Crystal & Space group & System & Method & Remark & Result \\
\hline
α-quartz SiO$_{2}$ & P3$_{2}$21 & phosphorus-oxygen pair (P$_{Si}$–O$_{i}$), spin magnetic moments of 0 and 1 μB in charge states +1 and 0, respectively, metastable in charge state 0 & HISS & - & generalized coordinate change ΔQ, charge states +1/0 6.08 amu^½ Å; largest shift in atomic position between the relaxed +1 and 0 charge states 0.78 angstrom \\
zircon-type HfSiO$_{4}$ & - & hafnium-site manganese, spin state with total moment 4 μB for defect charge -1 and 5 μB for defect charge -2 & DD-r²SCAN & - & generalized coordinate change ΔQ, charge states -1/-2 2.96 amu^½ Å; largest shift in atomic position between the relaxed -1 and -2 charge states 0.20 angstrom \\
m-HfO$_{2}$ & - & iron in an interstitial position, spin state with total moment 3 μB for defect charge +1 and 2 μB for defect charge 0 & DFT (r2SCAN) & - & generalized coordinate change ΔQ, charge states +1/0 7.26 amu^½ Å; largest shift in atomic position between the relaxed +1 and 0 charge states 0.86 angstrom \\
anatase TiO$_{2}$ & I4$_{1}$/amd & titanium-site cobalt, spin magnetic moments of 3 and 2 μB in charge states +2 and +1, respectively, metastable in charge state +2 & DFT (r2SCAN) & the same atoms are lower as another defect & generalized coordinate change ΔQ, charge states +2/+1 1.64 amu^½ Å; largest shift in atomic position between the relaxed +2 and +1 charge states 0.11 angstrom \\
4H-SiC & - & sulfur-vacancy pair (S$_{C}$–V$_{Si}$), hexagonal Si site plus cubic (k) C site, M(q = +1) = 1 μ_B, M(q = 0) = 2 μ_B & DD-r²SCAN & the spin is unsure; may be a broken-symmetry spin state & generalized coordinate change ΔQ, charge states +1/0 0.89 amu^½ Å; largest shift in atomic position between the relaxed +1 and 0 charge states 0.12 angstrom \\
β-Si3N4 & P63/m & C on Si's site next to Ti on Si's site, net spin 1 μB at charge -1 and 0 μB at charge -2, in a metastable form at charge -1 & hybrid DFT (HSE06) & the spin is unsure & generalized coordinate change ΔQ, charge states -1/-2 1.97 amu^½ Å; largest shift in atomic position between the relaxed -1 and -2 charge states 0.32 angstrom \\
GaN & - & iron-vacancy pair (Fe$_{Ga}$–V$_{N}$), spin state with total moment 4 μB for defect charge +2 and 5 μB for defect charge +1 & DFT (r2SCAN) & - & generalized coordinate change ΔQ, charge states +2/+1 4.19 amu^½ Å; largest shift in atomic position between the relaxed +2 and +1 charge states 0.29 angstrom \\
GaAs & - & arsenic-site chlorine, spin state with total moment 1 μB for defect charge +1 and 0 μB for defect charge 0 & DFT (r2SCAN) & one charge is never the lowest (negative U) & generalized coordinate change ΔQ, charge states +1/0 13.50 amu^½ Å; largest shift in atomic position between the relaxed +1 and 0 charge states 0.92 angstrom \\
corundum (Al$_{2}$O$_{3}$) & - & oxygen-site arsenic, spin state with total moment 0 μB for defect charge +1 and 1 μB for defect charge 0 & HISS & - & generalized coordinate change ΔQ, charge states +1/0 6.81 amu^½ Å; largest shift in atomic position between the relaxed +1 and 0 charge states 0.68 angstrom \\
diamond (C) & - & magnesium-vacancy complex (Mg$_{C}$–V$_{C}$), spin state with total moment 2 μB for defect charge -2 and 1 μB for defect charge -3 & hybrid DFT (HSE06) & an unsure charge correction & generalized coordinate change ΔQ, charge states -2/-3 0.22 amu^½ Å; largest shift in atomic position between the relaxed -2 and -3 charge states 0.02 angstrom \\
cubic Sc$_{2}$O$_{3}$ & Ia-3 & oxygen-site vacancy, spin state with total moment 1 μB for defect charge +1 and 0 μB for defect charge 0 & DFT (r2SCAN) & - & generalized coordinate change ΔQ, charge states +1/0 1.40 amu^½ Å; largest shift in atomic position between the relaxed +1 and 0 charge states 0.10 angstrom \\
ordered Hf$_{0.5}$Zr$_{0.5}$O$_{2}$ & Pc & vacancy-hydrogen pair (V$_{O}$–H$_{i}$), on the O sublattice with 1 Hf and 2 Zr neighbours, average bond length 2.11 Å, total magnetization 0 μB for q = -1 and 1 μB for q = -2, in a metastable structure at q = -1 & DD-r²SCAN & - & generalized coordinate change ΔQ, charge states -1/-2 3.20 amu^½ Å; largest shift in atomic position between the relaxed -1 and -2 charge states 0.24 angstrom \\